DFT results

- B3 magnesium telluride, (211) face: r2SCAN+rVV10 surface energy 0.63 J/m²
- Fr3(TeO3)At in P3, (01-11) surface: r²SCAN surface energy 0.10 J/m²